Ru₂Al₃ (I4/mmm, no. 139), Ir substitutional on Al (Ir_Al), the lowest of the inequivalent sites; r²SCAN; Bader charge on Ir: -2.20 e; magnetic moment on the Ir atom: 0 μB; V_rel: 1.1 Å3; minimum Ir-Al distance: 2.56 Å; minimum Ir-Ru distance: 2.64 Å
the 180° domain wall on (010) in polar orthorhombic (Pca21) HfO2, with the tetragonal pattern kept and the polar layers shifted by half a cell, strained across the polar axis by +1.5% along a and 0% along b; LDA on r²SCAN+rVV10 geometries (remark: not checked against measurements); domain wall energy: 410.5 mJ/m²; barrier for the whole wall to move one step, with oxygen staying in its cation tetrahedron: 56.5 mJ/m²
bare anatase-phase TiO₂ (101) substrate, O atom (bonded to C and Si, and to Ti of the surface) of intact adsorbed SiMe3(OMe), coverage 0.86 per nm²; r²SCAN ΔSCF on r²SCAN+rVV10 geometries (remark: its lab check passed, but had no case like this); O 1s core ionization energy (relative to the vacuum level of the surface with no adsorbate, calibrated using one experimental peak): 538.13 eV; oxygen 1s core-electron binding energy shift (ΔCEBE) from the same level in the substrate: 2.55 eV; O 1s XPS shift due to initial-state effects, measured from the substrate's own peak: 0.92 eV; ΔBE_final(O 1s) vs. substrate peak: 1.63 eV
m-ZrO₂, complex formed by a Ti substitutional on Zr and an O vacancy (Ti_Zr–V_O), charge 0, spin 1, on the O site with 3 Zr at a mean 2.09 Å, about C1 symmetry, nucleus: Zr with 6 O at 2.03 to 2.26 Å, 3.39 Å from the atom with the most spin; DD-PBE0 on HSE06 geometries (remark: hardly checked against measurements for such a metal; the isotropic part is numerically unsure by about 3 MHz; the isotropic part lacks core polarization); isotropic ⁹¹Zr HFCC: -10.6 MHz